First-principles data

Q: What does rev-vdW-DF2//r²SCAN+rVV10 give for HfCl4 adsorbed on a full inhibitor layer of p-toluidine (bound by toluidine + OH* → C7H8N* + H2O; 4.2 per nm²), less one molecule per cell, on amorphous HfO$_2$ surface bearing 6.7 OH groups per nm² (1.19 nm² supercell) (remark: not checked against measurements; includes a rearrangement of the surface; it binds more strongly between the inhibitors; one patch of a glass that a learned potential made)?
A: The non-dissociative adsorption energy (negative if bound) is -0.46 eV.

Q: What does RPBE//r²SCAN+rVV10 give for H2 adsorbed on a full inhibitor layer of diethyl sulfide (bound by Et2S → C2H5S* + C2H5*; 2.7 per nm²) on clean W(110) (1.48 nm² supercell) (remark: r2SCAN+rVV10 missed its lab check on layers' densities and losses; the reference surface relaxed to a lower form)?
A: The non-dissociative adsorption energy (negative if bound) is 0.01 eV.

Q: What does rev-vdW-DF2//r²SCAN+rVV10 give for tricarbonyl(trimethylenemethane)ruthenium adsorbed on a full inhibitor layer of pinacolborane (bound by HBpin → BC6H12O2* + ½ H2; 2.5 per nm²), less one molecule per cell, on clean Ru(0001) (1.57 nm² supercell) (remark: not checked against measurements)?
A: The non-dissociative adsorption energy (negative if bound) is -3.43 eV.

Q: What does r²SCAN+rVV10 give for (ethylcyclopentadienyl)(pyrrolyl)ruthenium adsorbed on a full inhibitor layer of aniline (bound by aniline → C6H6N* + ½ H2; 4.5 per nm²) on clean TiN (100) facet (1.78 nm² supercell) (remark: not checked against measurements; its electronic state is in doubt)?
A: The non-dissociative adsorption energy (negative if bound) is -0.62 eV.

Q: What does HSE06-D3(BJ)//r²SCAN+rVV10 give for (cyclopentadienyl)tris(dimethylamido)hafnium adsorbed on OH-terminated α-cristobalite SiO$_2$(101) (single silanols, 4.9 OH/nm²) (1.63 nm² supercell) (remark: not checked against measurements)?
A: The non-dissociative adsorption energy (negative if bound) is -1.18 eV.

Q: What does r²SCAN+rVV10 give for tricarbonyl(1,3-cyclohexadiene)ruthenium adsorbed on a full inhibitor layer of acetylacetone (enol) (bound by Hacac → C5H7O2* + ½ H2; 2.7 per nm²), less one molecule per cell, on bare Cu(111) (1.48 nm² cell) (remark: not checked against measurements; the inhibitors move aside, over an unknown barrier)?
A: The non-dissociative adsorption energy (negative if bound) is -1.30 eV.